Calculated properties

Nb₆RhSn (Pm-3, No. 200) by r²SCAN => d_NN(Nb–Nb) 2.53 Å, closest Nb–Rh contact distance 2.90 Å, closest Nb–Sn contact distance 2.94 Å
Mn₆NiPdN₂ (P4/mmm, No. 123) by r²SCAN => computed band gap 0.0 eV
Zr2Ti3Bi2 (C2/m) by r²SCAN => logarithmic volume derivative of the magnetic moment 1.75, incompressibility K 92.4 GPa
Li₂CeAgBi₂ (P-3m1, No. 164) by r²SCAN => computed band gap 0.5 eV
CuSnAs₂ (I-42d, No. 122) by r²SCAN => D(E_F) with spin-orbit interaction 0.56 per eV per atom
RbTlGeS₃ (C2/m, No. 12) by r2SCAN+rVV10 shifted to the HSE06 gap => RI (long-wavelength limit) 2.28, ion-clamped dielectric constant 5.21, real part of the complex refractive index at 589 nm 2.43, Δn (long-wavelength limit) 0.176, birefringence at 589 nm 0.210, Abbe no. 10
Ti₄FeRh₃ (P4/mmm, No. 123) by r²SCAN => N(E_F) 0.76 per eV per atom
Ba₂MgPd₄Sn₃ (P-4m2, No. 115) by r²SCAN => color coordinate L* 80, CIELAB a* -5, CIELAB b* 20, C* 20